crystal & system & theory & remark & co-adsorption energy of the two reactant molecules (negative if bound) [eV] \\
\hline
amorphous SiO$_2$ surface bearing 1.4 free OH groups per square nanometer & etch step (*O)2SiF2 + HF(g) + NH3(g) → (*O)SiF3 + *OH + NH3(g) (HF breaking the Si-O back bond, with NH3 as the proton's relay; once the site has reacted with 1 HF), site: Si, initial bonds: F 1.58 Å, F 1.58 Å, O 1.59 Å, O 1.61 Å, bond broken: 1.59 Å, cell area: 1.45 nm² & HSE06-D3(BJ)//r²SCAN+rVV10 & not checked against measurements; one patch of a glass that a learned potential made; one site of one small amorphous model; the surface is metastable, as it has a lower form & -1.26 \\